bixbyite In2O3, F_O–Si_In center, charge +2, on the In site with 6 O at 2.13 to 2.23 Å, atom: O with 1 Si at 1.69 Å and 2 In at 2.32 to 2.49 Å, 1.7 Å from the defect
functional: r2SCAN
QTAIM atomic charge of O in the ground state: -1.49 e
O Bader charge variation ΔQ with respect to the perfect lattice: -0.20 e

dried amorphous SiO2, with strained, exposed Si and 1.4 free OH per nm², surface O atom (bonded to Si, and to Si of the adsorbate; 0.8 Å below the adsorbate-free surface's top heavy atom) beside reacted Si2Cl6 (split into Cl5Si2 (on O) and Cl (on Si)), coverage 0.69 per nm²
functional: r2SCAN on r2SCAN+rVV10 geometries
remark: one small patch, and a learned potential made the glass; the surface is metastable, as it has a lower form; other products may be lower
Q_Bader of O (ground state): -1.61 e
QTAIM charge of O in the presence of the core hole, including the hole's charge: -0.92 e

wurtzite BeO (P63mc, No. 186), V_O–V_O center, charge state 0
functional: r2SCAN
remark: leaves out electrons in basins with no nucleus
Bader charge of one O atom 3.3 Å from the defect center: -1.74 e
Bader charge of one O atom 3.4 Å from the defect center: -1.74 e
Bader charge of one O atom 3.5 Å from the defect center: -1.74 e
mean Bader charge on 4 O atoms at 3.9 Å from the defect centre: -1.74 e

m-ZrO2, As_Zr, charge +1, atom: O with 3 Zr at 2.05 to 2.11 Å, 3.0 Å from the defect
functional: r2SCAN
QTAIM atomic charge of O in the ground state: -1.28 e
O Bader charge variation ΔQ with respect to the perfect lattice: 0.08 e

anatase TiO2, Mg_Ti, charge 0, atom: O with 1 O at 1.51 Å and 2 Ti at 1.96 to 2.03 Å, 2.5 Å from the defect
functional: r2SCAN
remark: metastable, as the same atoms form a lower defect
QTAIM atomic charge of O in the ground state: -0.66 e
O Bader charge variation ΔQ with respect to the perfect lattice: 0.50 e

HfO2(-111) (monoclinic, hydroxylated, 2.3 terminal OH nm⁻² + 2.3 bridging OH nm⁻²), surface O atom (bonded to H and Hf, and to Si of the adsorbate; donating an H bond to O; 0.1 Å below the adsorbate-free surface's top heavy atom) beside intact adsorbed Si2Cl6, surface coverage 0.76 nm⁻²
functional: r2SCAN on r2SCAN+rVV10 geometries
remark: partly dissociated, with a bond stretched by over 18%; at best metastable, as a reacted form is lower
Q_Bader of O (ground state): -1.49 e
QTAIM charge of O in the presence of the core hole, including the hole's charge: -0.93 e

uncovered (110) face of molybdenum, O atom (in CH2O; bonded to C, and to 2 Mo of the surface) of the adsorbed product of the step OMe* → H2C=O* + H* (earlier: OMe is adsorbed alone), surface coverage 0.89 nm⁻²
functional: r2SCAN on r2SCAN+rVV10 geometries
remark: the product may have lower forms
Q_Bader of O (ground state): -1.11 e
QTAIM charge of O in the presence of the core hole, including the hole's charge: -0.74 e
Bader electrons gained by the adsorbate upon core-hole creation (overestimates the charge transfer): 0.64

ZnO, Cu_Zn–Si_Zn center, charge +1, atom: O with 1 Si at 1.63 Å and 2 Zn at 2.03 to 2.04 Å, 1.6 Å from the defect
functional: r2SCAN
QTAIM atomic charge of O in the ground state: -1.50 e
O Bader charge variation ΔQ with respect to the perfect lattice: -0.23 e

junction of amorphous HfO2 and amorphous SiO2 between TiN(001) slabs with its oxygen content raised by 1.7 atoms per square nanometer, added O atom (bonded to 4 Ti at 1.89 to 1.91 Å; 3.2 Å into the electrode from the electrode's outer plane against the amorphous HfO2) at interstitial O (3.2 Å into the electrode from the electrode's outer plane against the amorphous HfO2) in a stack
functional: r2SCAN
remark: one small model of the interface
topological (Bader) charge of O in the ground state: -1.15 e

bare Rh(111), O atom (in C4MoO4; bonded to C; O-C 1.17 Å) of reacted Mo(CO)6 (split into C4MoO4 (on Rh) and 2 × CO (on Rh)), coverage 1.01 per nm²
functional: r2SCAN on r2SCAN+rVV10 geometries
remark: other products may be lower
Q_Bader of O (ground state): -1.15 e
QTAIM charge of O in the presence of the core hole, including the hole's charge: -0.74 e
Bader electrons gained by the adsorbate upon core-hole creation (overestimates the charge transfer): 0.85

pristine (0001) facet of hexagonal-phase La2O3, surface O atom (bonded to 3 La; level with the surface's top heavy atom; one of 9 alike)
functional: r2SCAN on r2SCAN+rVV10 geometries
Q_Bader of O (ground state): -1.37 e

clean (0001) face of Al2O3 in the alpha phase, surface O atom (bonded to 3 Al, and to Zr of the adsorbate; 0.1 Å below the adsorbate-free surface's top heavy atom; one of 3 alike) beside reacted ZrCp(NMe2)3 (split into C6H18N3Zr (on Al and O) and C5H5 (on Al)), surface coverage 0.73 nm⁻²
functional: r2SCAN on r2SCAN+rVV10 geometries
remark: other products may be lower
Q_Bader of O (ground state): -1.60 e
QTAIM charge of O in the presence of the core hole, including the hole's charge: -0.94 e
range (max − min) of O 1s shifts over like atoms in the initial-state approximation: 0.18 eV

cubic CoAl (Pm-3m, No. 221), O at a vacancy trap on the Co sublattice, O coordinated by 1 Co and 4 Al
functional: r2SCAN
remark: run without spin, though r2SCAN would give the crystal moments
O Bader charge: -1.68 e
O Bader volume: 10.8 Å^3

InGaZnO4 (P2/m), Nb on Ga's site, Ga and Zn ordered in rows, charge +2, atom: O with 1 Nb at 1.84 Å and 2 Zn at 2.04 Å, 1.8 Å from the defect
functional: r2SCAN
QTAIM atomic charge of O in the ground state: -1.18 e
O Bader charge variation ΔQ with respect to the perfect lattice: 0.12 e

bare Al(111), O atom (bonded to H and C, and to Al of the surface) of intact adsorbed acetic acid, coverage 0.91 per nm²
functional: r2SCAN on r2SCAN+rVV10 geometries
Q_Bader of O (ground state): -1.28 e
QTAIM charge of O in the presence of the core hole, including the hole's charge: -0.85 e
Bader electrons gained by the adsorbate upon core-hole creation (overestimates the charge transfer): 0.43

β-Ga2O3 (C2/m), Sn on Ga's site next to a vacancy of Ga, charge -2, on the Ga site with 4 O at 1.84 to 1.87 Å, atom: O with 3 Ga at 1.89 to 1.94 Å, 2.0 Å from the defect
functional: r2SCAN
QTAIM atomic charge of O in the ground state: -1.27 e
O Bader charge variation ΔQ with respect to the perfect lattice: 0.04 e